Calculated properties

ωB97M-V/SMD//B3LYP-D4 gives the second intermediate in the aqueous cleavage of the Zr-O bond of ZrF3-OZr(OH)3 (a cluster model of ZrO2) by H2O2 (keeping its O-O bond) (3 further explicit waters, etchant at 1 mol/L, a path on which the metal first binds the new group; at this point: with the bond whole and a new group other than water on the metal) a Zr-O Wiberg bond order (bond to the leaving group) of 0.48, an intrinsic atomic orbital charge on the central Zr of 1.90 e and an intrinsic atomic orbital charge on the leaving O of -0.83 e.

r2SCAN+rVV10 with PBEsol's Born charges and ε∞ predicts that rutile TiO2 codoped with 1 La_Ti and 1 P_Ti per 8 f.u. (lowest arrangement found, stress-free, space group P1, the ideal rutile cell's axes a ≤ b, single domain at 0 K and fixed strain) (remark: this method missed its lab check; the rutile cell is partly reconstructed; undoped rutile TiO2 comes out much too soft) has a lowest principal static permittivity of 13.9, a middle principal static permittivity of 27.2 and a highest principal static permittivity of 32.5.

r²SCAN gives an added Al atom in a-Al2SiO5 (charge +3, mean over cells) (remark: a learned potential made the glass) a Bader charge of Al (at the transition state of migration) of 2.58 e, a net spin moment (at the transition state of migration) of 0 μB, a distance from Al to its nearest atom (at the transition state of migration) of 1.73 Å and a strain energy of the glass (at the transition state of migration) of 7.61 eV.

RPBE on rescaled rev-vdW-DF2 geometries gives P occupying a single Si vacancy 3.1 Å below the δ-Ni2Si(100) surface with Ni termination (axes b < a < c) (remark: the same calculation in rev-vdW-DF2 missed its lab check on pure metals; the clean slab may be magnetic) a substitution energy (P taken from gaseous PH3 minus 3/2 H2, Si returned to solid Si) of 0.40 eV.

rev-vdW-DF2 gives an ordered monolayer of the thiol C11H24OS (R-SH → RS* + ½ H2, R = 11-hydroxyundecyl) on bare Mo(110) (4.09 molecules per nm², 2 per cell) (remark: this kind of calculation missed its lab check) a monolayer thickness (from the uncoated surface's top atom to the molecules', not counting H) of 12.9 Å.

PBEsol (partly with r2SCAN force constants) + T-matrix and Boltzmann transport gives an aluminum-on-indium substitution (Al(In)) in bixbyite In2O3 (Ia-3) (S6-symmetric In site, charge +2, no free-carrier scattering, 1e20 defects/cm³) (remark: the same calculation in r2SCAN missed its lab check on dopants that give free carriers; the defect's scattering is probably a little low; rough, as an atom is too loosely held to be harmonic) a mean phonon-defect scattering rate (0.5 THz) of 0.20 ns⁻¹, a mean phonon-defect scattering rate (1 THz) of 4.2 ns⁻¹, a mean phonon-defect scattering rate (1.5 THz) of 35 ns⁻¹, a mean phonon-defect scattering rate (2 THz) of 84 ns⁻¹, a mean phonon-defect scattering rate (3 THz) of 110 ns⁻¹ and a mean phonon-defect scattering rate (4 THz) of 110 ns⁻¹.

PBE0-D3(BJ)//ωB97X-D3(BJ) gives the gas-phase dissociative ionization e⁻ + BF3(SMe2) → BF2(SMe2)⁺ + F + 2 e⁻ (remark: not checked against measurements) a thermochemical threshold energy at 0 K of 12.28 eV.

r2SCAN with semicore states predicts that a Zn atom (bonded to 4 O at 1.88 to 2.07 Å) in amorphous indium-zinc oxide (1:2 In:Zn) (defect-free, quenched sample 2) (remark: such values missed their lab check; a learned potential made the glass) has a quadrupole coupling C_Q of ⁶⁷Zn of -32.9 MHz.